Calculated properties

silicon, pair made of a nitrogen interstitial and antimony at a substitutional site, charge +2, Cs symmetry, local vibrational mode: the highest of 2, mainly a stretch of Si-N by PBEsol at r2SCAN's lattice -> harmonic wavenumber (64-site cell, one k-point) 841 cm-1
α-quartz silica (P3_221), pair made of a fluorine interstitial and a boron-for-silicon substitution, charge -1, C1 symmetry, local vibrational mode: the 3rd highest of 4, in a phonon gap by DFT-r2SCAN (remark: its lab check passed, but had no case like this) -> harmonic wavenumber 945 cm-1, harmonic wavenumber (¹⁰B in place of ¹¹B at the defect's B) 953 cm-1
(0001)-oriented β-Si3N4 with 6.0 NH2 and 6.0 NH surface species per nm², band of the symmetric N-H stretch of weakly hydrogen-bonded NH2 bonded to Si (3 modes per cell) at the reacting site before the step N-H* + HfCp(NMe2)3 → N-Hf(C5H5)(NMe2)2* + HNMe2, 1.5 nm² surface cell by r2SCAN+rVV10 (remark: such values missed their lab check in r2SCAN+rVV10) -> harmonic wavenumber (intensity-weighted mean) 3498 cm-1, harmonic wavenumber with D in place of H 2528 cm-1